DFT results

| compound | case | theory | remark | result |
|---|---|---|---|---|
| complex of one indium vacancy and 2 hydrogen atoms near the a-Al2O3/a-In3GaZn2O8 interface | at a depth of 2.3 Å in amorphous In3GaZn2O8 from interface 1 | r2SCAN | one site in one model; this method missed its lab check | length of the O-H bond, charge +1 0.984 angstrom; harmonic O-H stretch wavenumber, charge state +1 3364 1/cm; anharmonic O-H stretch wavenumber, charge state +1 3076 1/cm; harmonic O–D stretching frequency, charge state +1 2449 1/cm; O-D stretch frequency including anharmonicity, defect charge +1 2298 1/cm |
| O vacancy with added H near the amorphous SiO2/amorphous InGaZnO4 interface (model 2) | at a depth of 0.5 Å in amorphous InGaZnO4 from interface 2 | r2SCAN | one site in one model; the passivant doesn't stay bonded at the defect; this method missed its lab check | length of the O-H bond, charge +3 0.978 angstrom; harmonic O-H stretch wavenumber, charge state +3 3486 1/cm; anharmonic O-H stretch wavenumber, charge state +3 3229 1/cm; harmonic O–D stretching frequency, charge state +3 2538 1/cm; O-D stretch frequency including anharmonicity, defect charge +3 2403 1/cm |
| complex of one oxygen vacancy and 2 hydrogen atoms near the a-Al2O3/a-InGaZnO4 interface | at a depth of 1.6 Å in amorphous InGaZnO4 from interface 2 | r2SCAN | one site in one model; the passivant doesn't stay bonded at the defect; this method missed its lab check | length of the O-H bond, charge +4 0.982 angstrom; harmonic O-H stretch wavenumber, charge state +4 3417 1/cm; anharmonic O-H stretch wavenumber, charge state +4 3159 1/cm; harmonic O–D stretching frequency, charge state +4 2488 1/cm; O-D stretch frequency including anharmonicity, defect charge +4 2352 1/cm |
| single oxygen vacancy co-decorated with H and F near the amorphous HfO2/amorphous In3GaZn2O8 heterointerface | at a depth of 0.5 Å in amorphous In3GaZn2O8 from interface 1 | r2SCAN | one site in one model; this method missed its lab check | length of the O-H bond, charge +2 0.984 angstrom; harmonic O-H stretch wavenumber, charge state +2 3326 1/cm; anharmonic O-H stretch wavenumber, charge state +2 3011 1/cm; harmonic O–D stretching frequency, charge state +2 2422 1/cm; O-D stretch frequency including anharmonicity, defect charge +2 2257 1/cm |
| Hf substituting for Zn, with H added, near the a-Al2O3/a-InGaZn4O7 interface | at a depth of 2.3 Å in amorphous InGaZn4O7 from interface 1 | r2SCAN | one site in one model; this method missed its lab check | length of the O-H bond, charge +3 0.988 angstrom; harmonic O-H stretch wavenumber, charge state +3 3239 1/cm; anharmonic O-H stretch wavenumber, charge state +3 2913 1/cm; harmonic O–D stretching frequency, charge state +3 2358 1/cm; O-D stretch frequency including anharmonicity, defect charge +3 2187 1/cm |
| complex of one oxygen vacancy and 2 hydrogen atoms near the a-Al2O3/a-InGa3Zn2O8 interface | at a depth of 4.9 Å in amorphous InGa3Zn2O8 from interface 1 | r2SCAN | one site in one model; the passivant doesn't stay bonded at the defect; this method missed its lab check | length of the O-H bond, charge +4 0.999 angstrom; harmonic O-H stretch wavenumber, charge state +4 3042 1/cm; anharmonic O-H stretch wavenumber, charge state +4 2665 1/cm; harmonic O–D stretching frequency, charge state +4 2214 1/cm; O-D stretch frequency including anharmonicity, defect charge +4 2019 1/cm |
| O vacancy with 2 added H atoms near the monoclinic HfO2(001)/amorphous SiO2 interface | distance to interface 1 = 1.5 Å, in m-HfO2 | r2SCAN | one site in one model; this method missed its lab check | length of the O-H bond, charge +2 0.969 angstrom; harmonic O-H stretch wavenumber, charge state +2 3703 1/cm; anharmonic O-H stretch wavenumber, charge state +2 3530 1/cm; harmonic O–D stretching frequency, charge state +2 2695 1/cm; O-D stretch frequency including anharmonicity, defect charge +2 2603 1/cm |